crystal & space group & system & method & remark & result \\
\hline
SiGeO$_4$ & P6$_3$ & - & MACE-MPA-0+D3(BJ) (machine-learned potential) & doubtful: the cell and its end members may not have kept one structure & energy relative to the composition-weighted average of SiO$_2$ and GeO$_2$ in their P6322 forms 8.703 meV atom⁻¹ \\
TaSi$_3$C$_4$ & P3m1 & neutral carbon vacancy (site 1 of 4), 32 atoms per supercell & DFT-PBE & - & DOS within ~0.4 eV of E$_F$ 0.208 states/eV per atom \\
alpha-Si$_3$N$_4$ & - & neutral nitrogen vacancy (site 3 of 4), 28-atom simulation cell, N-rich chemical potentials & PET-OMat-S (machine-learned potential) & - & formation enthalpy 5.02 eV \\
NiBiP & Pca2$_1$ & (100) slab, 9.0 Å thick film & DFT (r2SCAN) & - & DOS within ~0.2 eV of E$_F$ 0.425 states/eV per atom \\
MgCu4Sn & F-43m & Al substituting for Mg, 1 in 4 & DFT (r2SCAN) & - & cell length a 6.973 Å; mean distance between the dopant and its 16 nearest neighbours 2.910 Å; atomic volume change ΔΩ/Ω$_0$ -0.716 % \\
In$_5$P$_3$As$_2$ & R3m & - & PET-OMat-S (machine-learned potential) & - & bulk elastic modulus 53 GPa \\
TiMo$_3$N$_2$ & Imm2 & - & PW91 & - & DOS within ~0.2 eV of E$_F$ 0.381 states/eV per atom \\
TaWS$_4$ & Cm & neutral tantalum self-interstitial, 36-atom supercell, elemental reference states & r2SCAN+rVV10 & doubtful: it includes the strain energy of another functional's geometry & formation enthalpy -1.76 eV \\
beta-Ge$_3$N$_4$ & P6$_3$/m & boron at the germanium position, on 1 of 12 sublattice sites & DFT-PBEsol & doubtful: it includes the strain energy of another functional's geometry & energy of substitution 0.53 eV \\
RuCoCuAl$_3$ & Amm2 & (010) slab, 6.2 Å thick film & DFT-PBE & - & DOS within ~0.2 eV of E$_F$ 0.625 states/eV per atom; spin polarization ratio near the Fermi energy 0.15 % \\
WSTe & P6$_3$mc & two-dimensional crystal, 5L & PBE+D3(BJ) & - & average nearest-neighbour interatomic distance 2.521 Å; geometric thickness (center to center of the outermost atoms) 29.17 Å; average interlayer spacing 6.441 Å \\
Ti$_3$C$_2$F & P$\bar{4}$m2 & phosphorus at the carbon position, on 1 of 8 sublattice sites & DFT-PBEsol & - & lattice parameter c 7.945 Å; mean distance between the dopant and its 6 nearest neighbours 2.376 Å; atomic volume change ΔΩ/Ω$_0$ 2.941 % \\
RuOs & C2/m & - & DFT-PBE & - & average distance d$_{avg}$ from Os to the 12 nearest atoms 2.706 Å; average distance d$_{avg}$ from Ru to the 12 nearest atoms 2.708 Å \\
CrGaS$_2$Br$_2$ & Pmm2 & two-dimensional crystal, 2L & rev-vdW-DF2 & - & average nearest-neighbour interatomic distance 2.453 Å; geometric thickness (center to center of the outermost atoms) 13.69 Å; average interlayer spacing 8.010 Å \\
CoCl$_2$ & P$\bar{3}$m1 & two-dimensional crystal, 3L & revPBE & - & magnetic moment per atom 1.00 μB per atom \\
orthorhombic LaScO3 & Pnma & (001) surface, 5.6 Å film & DFT-PBEsol & - & average nearest-neighbour interatomic distance 2.087 Å; distance between the top and bottom atomic planes of the slab 4.561 Å; smallest interatomic separation 1.975 Å \\